Simulation summary

The etch step (*Ge)2(*GeBr)GeBr + Br2(g) → (*Ge)(*GeBr)GeBr2 + *GeBr (Br2 breaking the Ge-Ge back bond) on (100) germanium with a 2×1 dimer reconstruction and every dimer atom singly Br-terminated (periodic slab with a lateral area of 1.28 nm²) was studied in r2SCAN+rVV10, where its product Ge–Br bond length (shorter of the two newly formed bonds) equals 2.35 Å and its length of the new Ge-Br bond in the product, longer of two equals 2.39 Å.